First-principles data

crystal	theory	remark	potential energy at the permeation saddle point relative to infinite gas–sheet separation [eV]	through-plane migration barrier (physisorbed state → TS) [eV]
single O₂ molecule on suspended graphene with a two-atom vacancy surrounded by 4 N dopants substituting the rim carbons	r2SCAN+rVV10	r2SCAN+rVV10 missed its lab check on the few such cases measured; the gas bonds to the opening on its way, and may stay there; the molecule splits and forms again on the way; the molecule can also react with the sheet	2.54	2.70